{"compound": "iron nickel selenide FeNiSe4", "space_group": "C2/m, #12", "system": "sheet, 2 layers", "method": "hybrid DFT (HSE06)", "magnetic moment [μB per atom]": 0.34}
{"compound": "La3CSb", "space_group": "Pm-3m", "method": "DFT (PBEsol)", "bulk modulus K [GPa]": 69}
{"compound": "Cu2C3S3", "space_group": "P-1", "system": "Sn substituting for S (site 2 of 3), 1 in 12", "method": "DFT (r2SCAN)", "energy of substitution [eV]": 1.45}
{"compound": "intermetallic Ta2NbFe9", "space_group": "R-3m, #166", "system": "neutral Ta vacancy, 36-atom cell, from the pure elements", "method": "DFT (PBEsol)", "E_form [eV]": 4.24}
{"compound": "magnesium nickel cobalt antimonide Mg2NiCoSb2", "space_group": "Ibam, #72", "method": "MACE-MPA-0 (machine-learned potential)", "E_form [eV atom⁻¹]": -0.28}
{"compound": "K2V2H3FCl4", "space_group": "Fmmm, #69", "method": "N12", "electronic density of states near the Fermi level (within about 0.4 eV) [states/eV per atom]": 0.509, "spin polarisation near the Fermi level [%]": 99.99, "largest atomic spin magnetic moment [Bohr magnetons]": 1.820}
{"compound": "intermetallic CaY2Ru", "space_group": "P4/mmm, #123", "method": "DFT-LDA", "electronic density of states near the Fermi level (within about 0.2 eV) [states/eV per atom]": 0.777}
{"compound": "Co2AgCu2Al5", "space_group": "Cm", "system": "neutral Al vacancy (6-fold site), 30-atom cell", "method": "hybrid DFT (HSE06)", "remark": "doubtful: the average over energy may be far from the value at the Fermi level itself, and can even change the other way", "electronic density of states near the Fermi level (within about 0.4 eV) [states/eV per atom]": 0.293}
{"compound": "CsPdO6I", "space_group": "P312", "method": "DFT (PBEsol)", "bulk modulus K [GPa]": 53}
{"compound": "intermetallic ZrRh3Zn2", "space_group": "P-3m1, #164", "method": "DFT (r2SCAN)", "lattice parameter a [Å]": 4.369, "length of lattice vector c [Å]": 10.65, "mass per unit volume [g cm⁻³]": 10.01, "average nearest-neighbor distance [Å]": 2.606, "closest atom–atom distance [Å]": 2.562}
{"compound": "(100) intermetallic FeIr8 surface", "space_group": "I4/mmm, #139", "system": "8.1 Å film", "method": "DFT (PBEsol)", "surface energy per unit area [J/m2]": 3.36}
{"compound": "BaGeAsP", "space_group": "I212121, #24", "method": "SOGGA11", "Debye temperature from elastic constants [K]": 222.8}
{"compound": "(110) intermetallic WNi3Zn2 surface", "space_group": "P4/mmm, #123", "system": "11.3 Å film", "method": "hybrid DFT (HSE06)", "remark": "doubtful: it includes the strain energy of another functional's geometry", "surface energy per unit area [J/m2]": 2.16}
{"compound": "(110) intermetallic V2RhPt3 surface", "space_group": "Pmm2, #25", "system": "4.4 Å film", "method": "WC", "electronic density of states near the Fermi level (within about 0.2 eV) [states/eV per atom]": 0.938}
{"compound": "CaHfIr", "space_group": "P4/nmm", "system": "(100) surface, 11.2 Å film", "method": "TM", "electron work function [eV]": 3.34}
{"compound": "(311) L12 TaIr3 surface", "space_group": "Pm-3m, #221", "system": "4.7 Å film", "method": "DFT (PBEsol)", "surface energy per unit area [J/m2]": 3.48}
{"compound": "rock-salt SrO", "space_group": "Fm-3m, #225", "system": "substitutional W impurity at the Sr site, 1 in 16", "method": "DFT (PBEsol)", "M_tot per cell [Bohr magnetons]": 2, "largest atomic spin magnetic moment [Bohr magnetons]": 1.131}
{"compound": "KNa2PO3S", "space_group": "Cm", "method": "WC", "calculated largest energy gap near the Fermi level [eV]": 3.921, "calculated occupied-unoccupied gap [eV]": 3.921}
{"compound": "intermetallic Mg5Rh6Sn", "space_group": "C2/m, #12", "system": "neutral C interstitial defect, 36-atom cell", "method": "DFT (r2SCAN)", "electronic density of states near the Fermi level (within about 0.4 eV) [states/eV per atom]": 0.319}
{"compound": "intermetallic NiAg8In5", "space_group": "Pm, #6", "system": "neutral In vacancy (site 5 of 5), 28-atom cell, from the pure elements", "method": "DFT (r2SCAN)", "E_form [eV]": 0.68}
{"compound": "Ti6CO2", "space_group": "P-31m, #162", "system": "substitutional N impurity at the O site, 1 in 6", "method": "DFT (r2SCAN)", "energy of substitution [eV]": 1.76}
{"compound": "ordered Hg0.25Zn0.75Se0.125S0.125Te0.75", "space_group": "Cm, #8", "method": "DFT (PBEsol)", "E_form [eV atom⁻¹]": -0.36}
{"compound": "calcium magnesium cobalt sulfide Ca4Mg3CoS8", "space_group": "Fmm2, #42", "method": "DFT (PBEsol)", "magnetic moment [μB per atom]": 0.06}
{"compound": "ordered Hf0.75Ti0.25Se2", "space_group": "P-3m1, #164", "method": "PET-OMAD-S (machine-learned potential)", "remark": "doubtful: it includes the strain energy of another functional's geometry", "E_form [eV atom⁻¹]": -1.26}